## (1 0 0) Zn2Pd2Ca surface (I4/mmm, tetragonal), slab thickness = 6.1 Å
DFT (PBEsol) results
remark: doubtful
mean density of states in a window of roughly ±0.2 eV centred on EF: 0.385 states/eV per atom

## Ni4Co4Mn, (100)-oriented film, ~11 Å thick, indexed on the ordered crystal's axes, outermost Ni replaced by Pt
vdW-DF2 results
theoretical E_gap: 0.00 eV

## (1 1 0) In4PtSr surface (Cmcm, orthorhombic), slab thickness = 8.8 Å
DFT (r2SCAN) results
average nearest-neighbor distance: 2.853 angstrom
slab thickness between the outermost nuclei: 7.832 angstrom
minimum interatomic distance: 2.699 angstrom

## MgSr3N (Pm-3m, cubic), N-site O (O(N)), 1 in every 8 substituted
r²SCAN+rVV10 results
remark: doubtful
substitution energy: -4.16 eV

## VTaHf (P3m1, trigonal)
DFT (PBEsol) results
magnetization M: 0.14 μ_B/atom

## (1 0 0) Cu13Pt2 surface (P-1, triclinic), slab thickness = 10.6 Å
HISS results
mean density of states in a window of roughly ±0.2 eV centred on EF: 0.239 states/eV per atom

## Ti2CoIrGe2 (Pmc21)
PET-OMat-S (machine-learned potential) results
E_f: -0.67 eV/atom

## (11-20) HgNa4P2 surface (R-3m, rhombohedral), slab thickness = 9.9 Å
HSE06@PBE results
theoretical E_gap: 1.46 eV